Simulation summary

gas-phase formation of Hf(CH3O)2(OH)2 and CH3OH from Hf(CH3O)3(OH) and H2O by protonolysis; transition-state theory with Eckart tunneling on PBE0-D3(BJ)//ωB97X-D3(BJ) (remark: the same calculation in ωB97M-V missed its lab check on rates; overstated, as the saddle lies below the reactants); log10(k∞/cm³ molecule⁻¹ s⁻¹) at 100 °C: -12.2; log10(k∞/cm³ molecule⁻¹ s⁻¹) at 200 °C: -12.5; log10(k∞/cm³ molecule⁻¹ s⁻¹) at 300 °C: -12.7; log10(k∞/cm³ molecule⁻¹ s⁻¹) at 400 °C: -12.7
gas-phase formation of Ti(OH)4 and HF from Ti(OH)3F and H2O by protonolysis; transition-state theory with Eckart tunneling on PW6B95-D3(BJ)//ωB97X-D3(BJ) (remark: the same calculation in ωB97M-V missed its lab check on rates); log10(k∞/cm³ molecule⁻¹ s⁻¹) at 100 °C: -19.4; log10(k∞/cm³ molecule⁻¹ s⁻¹) at 200 °C: -18.2; log10(k∞/cm³ molecule⁻¹ s⁻¹) at 300 °C: -17.4; log10(k∞/cm³ molecule⁻¹ s⁻¹) at 400 °C: -16.9
gas-phase formation of SiBr2Cl2 and HBr from SiBr3Cl and HCl by protonolysis; transition-state theory with Eckart tunneling on ωB97M-V//ωB97X-D3(BJ) (remark: this method missed its lab check on rates); log10(k∞/cm³ molecule⁻¹ s⁻¹) at 100 °C: -36.7; log10(k∞/cm³ molecule⁻¹ s⁻¹) at 200 °C: -31.7; log10(k∞/cm³ molecule⁻¹ s⁻¹) at 300 °C: -28.5; log10(k∞/cm³ molecule⁻¹ s⁻¹) at 400 °C: -26.1
gas-phase protolysis MoCp2Cl2 + HI → MoCp2ClI + HCl; transition-state theory with Eckart tunneling on PW6B95-D3(BJ)//ωB97X-D3(BJ) (remark: the same calculation in ωB97M-V missed its lab check on rates; spin-contaminated); log10(k∞/cm³ molecule⁻¹ s⁻¹) at 100 °C: -23.5; log10(k∞/cm³ molecule⁻¹ s⁻¹) at 200 °C: -21.4; log10(k∞/cm³ molecule⁻¹ s⁻¹) at 300 °C: -20.1; log10(k∞/cm³ molecule⁻¹ s⁻¹) at 400 °C: -19.2
the gas-phase addition Nb((CH3)3CN)(N(CH3)2)3 + Si2H6 → Nb(SiH3NC(CH3)3)(N(CH3)2)3(SiH3); transition-state theory with Eckart tunneling on ωB97M-V//ωB97X-D3(BJ) (remark: not checked against measurements; may be far slower at low pressure); log10(k∞/cm³ molecule⁻¹ s⁻¹) at 100 °C: -28.7; log10(k∞/cm³ molecule⁻¹ s⁻¹) at 200 °C: -26.0; log10(k∞/cm³ molecule⁻¹ s⁻¹) at 300 °C: -24.3; log10(k∞/cm³ molecule⁻¹ s⁻¹) at 400 °C: -23.0
gas-phase abstraction from Ti(CH3)Cl3 by atomic chlorine to form Ti(CH2)Cl3 and HCl; transition-state theory with Eckart tunneling on ωB97M-V//ωB97X-D3(BJ) (remark: not checked against measurements); log10(k∞/cm³ molecule⁻¹ s⁻¹) at 100 °C: -12.2; log10(k∞/cm³ molecule⁻¹ s⁻¹) at 200 °C: -12.1; log10(k∞/cm³ molecule⁻¹ s⁻¹) at 300 °C: -12.0; log10(k∞/cm³ molecule⁻¹ s⁻¹) at 400 °C: -11.9
gas-phase protolysis Pt(acac)2 + CH3CH(CH3)OH → Pt(CH3CH(CH3)O)(acac) + Hacac, Hacac: acetylacetone (enol), acac: acetylacetonate; transition-state theory with Eckart tunneling on r²SCAN-D4//ωB97X-D3(BJ) (remark: the same calculation in ωB97M-V missed its lab check on rates); log10(k∞/cm³ molecule⁻¹ s⁻¹) at 100 °C: -30.2; log10(k∞/cm³ molecule⁻¹ s⁻¹) at 200 °C: -26.5; log10(k∞/cm³ molecule⁻¹ s⁻¹) at 300 °C: -24.4; log10(k∞/cm³ molecule⁻¹ s⁻¹) at 400 °C: -23.0
the gas-phase ligand exchange Rh(acac)(cod) + SiH(CH3)3 → RhH(cod) + Si(CH3)3(OC(CH3)(CHC(CH3)(O))), acac: acetylacetonate, cod: 1,5-cyclooctadiene; transition-state theory with Eckart tunneling on PBE0-D3(BJ)//ωB97X-D3(BJ) (remark: not checked against measurements); log10(k∞/cm³ molecule⁻¹ s⁻¹) at 100 °C: -28.5; log10(k∞/cm³ molecule⁻¹ s⁻¹) at 200 °C: -25.8; log10(k∞/cm³ molecule⁻¹ s⁻¹) at 300 °C: -24.1; log10(k∞/cm³ molecule⁻¹ s⁻¹) at 400 °C: -22.8
gas-phase formation of TaBrF4 and HF from TaF5 and HBr by protonolysis; transition-state theory with Eckart tunneling on PW6B95-D3(BJ)//ωB97X-D3(BJ) (remark: the same calculation in ωB97M-V missed its lab check on rates); log10(k∞/cm³ molecule⁻¹ s⁻¹) at 100 °C: -16.9; log10(k∞/cm³ molecule⁻¹ s⁻¹) at 200 °C: -16.1; log10(k∞/cm³ molecule⁻¹ s⁻¹) at 300 °C: -15.5; log10(k∞/cm³ molecule⁻¹ s⁻¹) at 400 °C: -15.1
protonolysis channel of the gas-phase TaBr5 + (CH3)3CNH2 reaction leading to Ta((CH3)3CNH)Br4 + HBr; transition-state theory with Eckart tunneling on r²SCAN-D4//ωB97X-D3(BJ) (remark: the same calculation in ωB97M-V missed its lab check on rates); log10(k∞/cm³ molecule⁻¹ s⁻¹) at 100 °C: -20.2; log10(k∞/cm³ molecule⁻¹ s⁻¹) at 200 °C: -19.3; log10(k∞/cm³ molecule⁻¹ s⁻¹) at 300 °C: -18.6; log10(k∞/cm³ molecule⁻¹ s⁻¹) at 400 °C: -18.1
gas-phase abstraction Cu(P(CH3)3)(acac) + OH → Cu(P(CH2)(CH3)2)(acac) + H2O, acac: acetylacetonate; transition-state theory with Eckart tunneling on PW6B95-D3(BJ)//ωB97X-D3(BJ) (remark: not checked against measurements; in ωB97M-V at 300 °C it's limited by collisions, so only an upper bound; overstated, as the saddle lies below the reactants; the pair may be trapped as a complex); log10(k∞/cm³ molecule⁻¹ s⁻¹) at 100 °C: -9.3; log10(k∞/cm³ molecule⁻¹ s⁻¹) at 200 °C: -9.2; log10(k∞/cm³ molecule⁻¹ s⁻¹) at 300 °C: -9.2; log10(k∞/cm³ molecule⁻¹ s⁻¹) at 400 °C: -9.2
gas-phase formation of TaH2Cl3 and HCl from TaHCl4 and H2 by protonolysis; transition-state theory with Eckart tunneling on PBE0-D3(BJ)//ωB97X-D3(BJ) (remark: the same calculation in ωB97M-V missed its lab check on rates); log10(k∞/cm³ molecule⁻¹ s⁻¹) at 100 °C: -29.9; log10(k∞/cm³ molecule⁻¹ s⁻¹) at 200 °C: -26.0; log10(k∞/cm³ molecule⁻¹ s⁻¹) at 300 °C: -23.5; log10(k∞/cm³ molecule⁻¹ s⁻¹) at 400 °C: -21.7